DFT results

PET-OMat-S (machine-learned potential) run on LaCoH6 [R-3m] finished: formation enthalpy = -0.4 eV/atom
DFT-r2SCAN run on Mg2N2OSSc2 [I4/mmm, #139] finished: effective mass of electrons = 0.32 m₀
DFT (LDA) run on FeSi-type AlPt finished: N(E) within ~0.2 eV of EF = 0.209 states/eV per atom
BLYP run on AlLaPtSi2 [I4mm, #107] finished: mean atomic volume = 21 A^3/atom